[r²SCAN] a-InGaZnO (In:Ga:Zn = 2:1:1), In atom (with a share of the trapped electrons; neighbours O at 2.12, 2.15, 2.18 and 2.29 Å; nearest metal Ga at 2.66 Å; 1.68 Å from the defect) at an O vacancy with one H 3.4 Å away (charge -1; as H on metal; the missing O was bonded to 3 In and 1 Zn; the metals nearest to the vacant site are Ga at 1.6 Å, In at 1.7 Å, In at 2.4 Å, Zn at 3.0 Å and In at 3.6 Å) (remark: not checked against measurements; a learned potential made the glass; metals trap two of the electrons, and in HSE06 such forms are almost never as stable as charge +1; without the cell's charged background, about 0.2 eV higher per unit of positive charge; with the core hole its sign may differ): initial-state In 1s core-level shift (CLS) from the mean In binding energy in the defect-free film = 0.04 eV, In 1s binding energy shift in the initial-state approximation, relative to the same atom without the defect = 0.32 eV
[RPBE//rev-vdW-DF2] CH₃OH* → CH₃O* + H* on acac-precovered Mo(321) (1.8 acac/nm²), 1.67 nm² cell, acac: acetylacetonate (remark: the layer has a lower arrangement that the search missed): Ea from the adsorbed reactant = 1.03 eV, Ea,rev (from separately adsorbed products) = 2.35 eV
[PBE0-D3(BJ)//ωB97X-D3(BJ)] the reactant complex of the gas-phase insertion MoHCp(CO)3 + SiF2 → Mo(SiHF2)Cp(CO)3, singlet (remark: not checked against measurements): enthalpy relative to the separated reactants at 298 K = -34.1 kJ/mol
[r2SCAN molecular dynamics] AlN(0001), with NH2 on three in four of the top Al atoms and NH3 on the rest, then modified (NH2 replaced by F: 1.0 per nm²), recoil ejection of AlF from the surface, kick along the outward normal to the group AlF as a whole, which has 3 Al-N bonds to the surface and whose Al lies 2.52 Å below the highest atom, 1.00 nm² cell at 0 K, one trajectory after a recoil of 15.69 eV (remark: may be off, as the trajectory didn't conserve energy well): net potential-energy increase ΔEp after 6.7 fs = 1.64 eV, net potential-energy increase ΔEp after 13.72 fs = 4.71 eV, net potential-energy increase ΔEp after 21.63 fs = 7.91 eV, net potential-energy increase ΔEp after 33.61 fs = 11.29 eV, net potential-energy increase ΔEp after 48.61 fs = 11.25 eV, net potential-energy increase ΔEp after 66.61 fs = 11.17 eV
[RPBE ΔSCF on r2SCAN+rVV10 geometries] uncovered (0001) face of cobalt, surface Co atom (bonded to H and 9 Co; level with the adsorbate-free surface's top heavy atom; one of 2 alike) beside the adsorbed product of the step OH* → O* + H* (earlier: OH is adsorbed alone), surface coverage 1.19 nm⁻² (remark: the product may have lower forms; about the mean of a spin-split line): Co 2p3/2 chemical shift referenced to the substrate's own Co 2p3/2 line = -0.17 eV
[r2SCAN+rVV10] a-Si₃N₄ with 4.3 NH₂/nm² and 4.3 NH/nm², C atom (in a molecule with no bond to the surface; bonded to 3 H and C; one of 2 alike) of intact adsorbed Ru(EtCp)2, surface coverage 0.86 nm⁻² (remark: one small patch, and a learned potential made the glass; the surface is metastable, as it has a lower form): bond length d(C-H) = 1.09 angstrom, interatomic distance between bonded C atoms = 1.52 angstrom, height relative to the topmost heavy atom of the surface before adsorption = 1.9 angstrom
[DD-PBE0 on HSE06 geometries] hexagonal gallium(III) nitride, complex of B on the Ga site and P on the N site (B_Ga–P_N), charge +1, spin 1/2, about Cs symmetry, nucleus: Ga with 4 N at 1.93 to 2.00 Å, 4.37 Å from the atom with the most spin, mean of 2 alike (remark: this charge is never the stable one; the isotropic part lacks core polarization): ⁶⁹Ga isotropic hyperfine coupling = -20.8 MHz, ⁶⁹Ga anisotropic hyperfine parameter b (A∥ = a + 2b) = 2.61 MHz
[RPBE] W (tungsten) (space group #229), ordered Sn-for-W substitution (1 per 16 W sites), charge-neutral W₁₅Sn cell with Pm-3m symmetry, uniaxial tensile loading along [100], all other stress components relaxed to zero: true tensile stress σ at ε = 1% = 3.15 GPa, true tensile stress σ at ε = 2.5% = 7.46 GPa, true tensile stress σ at ε = 5% = 13.3 GPa, true tensile stress σ at ε = 7.5% = 17.6 GPa, true tensile stress σ at ε = 10% = 19.7 GPa, true tensile stress σ at ε = 12.5% = 20.6 GPa
[PBEsol on r2SCAN+rVV10 geometries] a free-standing (101) film of 6 cation layers cut from tetragonal (P42/nmc) ZrO2, indexed on a 3.6 × 3.6 × 5.2 Å cell, bare, doped with 2 Dy for Zr and 1 O vacancy per 45 Å² cell, dopants in the second cation layer (remark: not checked against measurements): energy of solution per Dy ion, bixbyite Dy₂O₃ taken up, monoclinic ZrO₂ given off = -0.610 eV per Dy, change in E_vac(dopant side) − E_vac(far side) due to doping = -0.94 eV
[r2SCAN+rVV10] α-cristobalite SiO₂(101) slab with single (Q3) silanols at a coverage of 4.9 nm⁻², surface O atom (bonded to Si, and to Si of the adsorbate; 0.1 Å above the adsorbate-free surface's top heavy atom) beside the adsorbed product of the step O-SiH2(NHtBu)* + OH → O-SiH(NHtBu)(OH)* + H (earlier: SiH2(NHtBu)2 binds at O-H and loses NHtBu as tBuNH2), surface coverage 0.61 nm⁻² (remark: the product may have lower forms): bond length d(O-Si) = 1.61 angstrom, distance from surface O to the bonded Si atom of the adsorbate = 1.63 angstrom
[harmonic transition-state theory on RPBE//rev-vdW-DF2] the reaction HCl* → Cl* + H* on Ni-terminated δ-Ni2Si(100) (axes b < a < c) precovered with 5.7 Cl per nm², 1.05 nm² cell (remark: an adsorbed state may be short-lived): log10 k_fwd (s⁻¹) at 200 °C = 10.2, log10 k_fwd (s⁻¹) at 300 °C = 10.8, log10 k_fwd (s⁻¹) at 400 °C = 11.2
[r²SCAN] a-InGaZnO (In:Ga:Zn = 2:1:3), Zn atom (bonded to 4 O; 2.87 Å from the defect) at an O vacancy holding two H (charge +2; as one H on metal and a hydroxyl; the missing O was bonded to 3 In and 1 Zn; nearest metals In at 2.0 Å, Zn at 2.3 Å, In at 2.4 Å, In at 2.8 Å and Zn at 2.8 Å) (remark: such values missed their lab check; a learned potential made the glass; the sign means little, as η is near 1): nuclear quadrupole coupling constant C_Q of ⁶⁷Zn = 22.6 MHz, EFG asymmetry parameter η = 0.96